Formula, Symmetry, Method, Result
GeNa4SnZn2, Amm2, r2SCAN, real relative permittivity (n² − k²) at 633 nm 21; dielectric loss factor ε″ at 633 nm wavelength 22
AsCaMgSbSr, Cmc21, r2SCAN+rVV10, m_e* (DOS) 0.49 m0; 300 K effective density of conduction-band states N_C 8.6e+18 per cm³; energy separation to the next conduction band 0.89 eV; hole mass 0.57 m0; valence band DOS mass 0.63 m0; effective density of states for holes at room temperature 1.3e+19 per cm³
IrO12Rb2U3, R-3m, r2SCAN, m_e* 7.80 m0
IrK4O4, C2/m, r2SCAN shifted to the HSE06 gap, calculated onset energy in excess of the band gap E_g 0.09 eV; direct absorption onset at α = 10 μm⁻¹ 4.09 eV; 589 nm absorption coefficient due to k-conserving transitions 0.00 per μm; limiting efficiency of a 0.5-micrometre-thick solar cell based on the direct absorption spectrum 4.5 %